Simulation summary

rev-vdW-DF2 run on reaction Ru(Me-amd)2(CO)2* → Ru(CH3NC(CH3)NCH2)(Me-amd)(CO)2* + H* on Ru(0001) precovered with 13.2 Al per nm², 1.59 nm² cell, Me-amd: N,N'-dimethylacetamidinate (remark: the barrier may be too high, as the path starts above the reactants' lowest state; the surface itself rearranges; the layer rearranges into a higher form than its reference, and a lower one may exist; the search may have missed a lower arrangement of the layer) finished: r(C···H) of the scissile bond in the transition structure = 1.59 Å, magnitude of the imaginary frequency at the transition state in the rigid-slab approximation = 614 cm⁻¹, net adsorbate charge at the transition state from Bader analysis = -2.99 e, zero-point energy correction to the forward activation energy = -0.21 eV
rev-vdW-DF2 run on surface reaction CH3OH_ads → CH2OH_ads + H_ads on Mo(110) with 6.2 × 10¹⁴ cm⁻² of preadsorbed I, lateral cell area: 1.12 nm² finished: r(C···H) of the scissile bond in the transition structure = 1.47 Å, magnitude of the imaginary frequency at the transition state in the rigid-slab approximation = 1101 cm⁻¹, net adsorbate charge at the transition state from Bader analysis = -0.37 e, zero-point energy correction to the forward activation energy = -0.16 eV
rev-vdW-DF2 run on *CH3CHCHC(CH3)O → *CH3CCHC(CH3)O + *H on NiAl(100) (Al-terminated) finished: r(C···H) of the scissile bond in the transition structure = 1.74 Å, magnitude of the imaginary frequency at the transition state in the rigid-slab approximation = 728 cm⁻¹, net adsorbate charge at the transition state from Bader analysis = -1.76 e, zero-point energy correction to the forward activation energy = -0.17 eV
rev-vdW-DF2 run on Ni(CH2CHCH2)2* → Ni(CH2CHCH2)(CH2CHCH)* + H* over Si-terminated NiSi2(111) in the presence of 2.6 N(CH3)2 per nm², lateral cell area: 1.15 nm² finished: r(C···H) of the scissile bond in the transition structure = 1.59 Å, magnitude of the imaginary frequency at the transition state in the rigid-slab approximation = 809 cm⁻¹, net adsorbate charge at the transition state from Bader analysis = -1.84 e, zero-point energy correction to the forward activation energy = -0.20 eV